Simulation summary

GGA-PBEsol run on tetragonal Fe₄Pt₅ (110) (space group I4/mmm, #139), 22.7 Å film finished: average DOS within approximately ±0.2 eV of the Fermi level = 1.037 states/eV per atom, near-EF spin polarization = -54.49 %, maximum local spin moment = 3.163 μB
HSE06 run on tetragonal AuCu₃ (100) (space group I4/mmm, #139), 5.6 Å film finished: vacuum work function = 4.52 eV